First-principles data

When orthorhombic WO2 is calculated with r2SCAN, the density is 11.00 g/cm³, the energy above competing phases is -5 meV/atom and the cohesive energy is 6.65 eV/atom. In experiments on WO2 (P21/c), the density is 11.05 g/cm³ and the cohesive energy is 6.71 eV per atom (heats of formation).
When CuScTe2 (P3m1) is calculated with HSE06, the computed least direct gap is 1.50 eV.